Cu3Au-type Pt3Ni, neutral platinum-on-nickel antisite defect, calculated in a cell of 32 atoms
functional: DFT (r2SCAN)
remark: doubtful
cell spin magnetic moment: 1.449 μ_B

Ti3CrN4 (space group Pm-3m), Cl substituting for N (next to 6 Ti), 25% Cl
functional: DFT-PBE
N(E) within ~0.4 eV of E_F: 0.540 states/eV per atom
spin polarization around the Fermi energy: 6.74 %
cell spin magnetic moment: 2.971 μ_B
maximum spin magnetic moment on a single atom: 2.603 μ_B

CsCl-type ruthenium aluminide, (1 1 0) surface plane, film 12.7 angstroms in thickness
functional: DFT-PBEsol
E_vac − E_F: 4.8 eV

In3Al2P2As3 (space group R3m)
functional: SevenNet-l3i5+D3(BJ) (machine-learned potential)
frequency of the lowest Γ-point optical mode (negative values denote imaginary frequencies): 38.16 cm-1

YNi2P2 (space group I4/mmm)
functional: DFT-PBEsol
V/N: 14 Å³/atom

W2GeSi3 (space group Amm2), (010) surface, 4.6 Å film
functional: DFT-PBEsol
remark: doubtful
N(E) within ~0.2 eV of E_F: 0.790 states/eV per atom

SnGeSe4 (space group P2/m), sheet, 2 layers
functional: DFT (LDA)
E_vac − E_VBM: 5.8 eV

Al3AsSb2 (space group P-4m2), neutral hydrogen interstitial defect, calculated in a cell of 24 atoms
functional: B3LYP
computed E_LUMO − E_HOMO: 0.000 eV

hcp rhodium metal (space group P6_3/mmc), (0001) surface plane, film 4.3 angstroms in thickness
functional: DFT-PBEsol
N(E) within ~0.2 eV of E_F: 1.895 states/eV per atom

boron antimonide (space group Fmm2), nanosheet, 3L
functional: DFT (LDA)
remark: doubtful: the cells may differ in a second way, such as a distortion that only some of them made, so their differences needn't come from the stated change
E_vac − E_CBM: 4.9 eV

CdI2-type hafnium disulfide, nanosheet, layer count 1
functional: PBE0@PBE
computed E_gap: 2.8 eV
experiment: bulk HfS2 (P-3m1): band gap 1.96 eV (indirect)

HfTiVN3 (space group P3m1), neutral hafnium vacancy, 24-atom simulation cell, with respect to the elemental phases
functional: TPSS
remark: doubtful: it includes the strain energy of another functional's geometry
energy of formation: 2.4 eV